DFT results

Formula; Symmetry; System; Method; Remark; Result
Co2WSiGe; Cmcm; -; WC; -; "density of states within about 0.4 eV of the Fermi energy 0.819 states/eV per atom; energy relative to the composition-weighted average of Co2WSi2 and Co2WGe2 in their I4/mmm forms 9.415 meV per atom"
Y4Co3Zn; Pmm2; neutral yttrium monovacancy (V_Y) (next to 5 Co and 2 Zn), 32-atom supercell; r2SCAN meta-GGA; -; "density of states within about 0.4 eV of the Fermi energy 0.835 states/eV per atom; degree of spin polarisation around E_F -26.33 %; total spin moment m_s of the cell 6.95 Bohr magnetons; highest spin moment of any atom 1.569 Bohr magnetons"
Ti4GaC2S; P-6m2; neutral sulfur-on-carbon antisite defect (S_C), 32-atom supercell; r2SCAN meta-GGA; -; density of states within about 0.4 eV of the Fermi energy 0.347 states/eV per atom
Ba3LaFe2O9; P-3m1; neutral lanthanum self-interstitial (La_i), 30-atom supercell; DFT (PBEsol); -; "density of states within about 0.4 eV of the Fermi energy 0.247 states/eV per atom; degree of spin polarisation around E_F -67.19 %; total spin moment m_s of the cell 13 Bohr magnetons; highest spin moment of any atom 3.497 Bohr magnetons"
U2RuGa8; P4/mmm; -; DFT-LDA; not the ground state; "density of states within about 0.4 eV of the Fermi energy 1.195 states/eV per atom; highest spin moment of any atom 0.001 Bohr magnetons"
Pt3Se4Te2; R3; arsenic incorporated on the tellurium sublattice (As_Te) (site 2 of 2), 1/8 substitution; rev-vdW-DF2; -; density of states within about 0.4 eV of the Fermi energy 0.339 states/eV per atom
Ta4AuSiC2; P-6m2; -; HISS; -; density of states within about 0.4 eV of the Fermi energy 0.303 states/eV per atom
L12 CrPt3; Pm-3m; aluminum incorporated on the platinum sublattice (Al_Pt), 1/24 substitution; HSE03; -; "density of states within about 0.4 eV of the Fermi energy 0.631 states/eV per atom; degree of spin polarisation around E_F 32.94 %; highest spin moment of any atom 3.447 Bohr magnetons"